α-SiO₂ (cristobalite) (101) functionalized with 4.9 OCH₃ groups per nm², etch step (*O)3Si(OCH3) + HF(g) + HF(g) → (*O)2SiF(OCH3) + *OH + HF(g) (HF breaking the Si-O back bond, with a second HF as the proton's relay), 1.63 nm² cell; r²SCAN+rVV10 (remark: charges from the smooth valence density); Bader charge of the reacting Si atom at the transition state: 3.24 e; Bader charge of the reacting O atom at the transition state: -1.57 e